DFT results

r2SCAN on r2SCAN+rVV10 geometries run on O(2×2)/Ru(0001) surface with hcp-site O at 1/4 ML coverage, intact adsorbed MgCp2, surface coverage 0.99 nm⁻² (remark: partly dissociated, with a bond stretched by over 18%) finished: work function with the adsorbate = 4.22 eV